DFT results

According to r2SCAN on HSE06 geometries, a lithium-for-magnesium substitution next to a missing oxygen atom in MgO (charge: 0 e, electron spin: 1/2, point group: ~C4v) has a net spin on all the Li atoms of 0.07 electrons, a net spin on all the Mg atoms of 0.68 electrons and a net spin on all the O atoms of 0.25 electrons.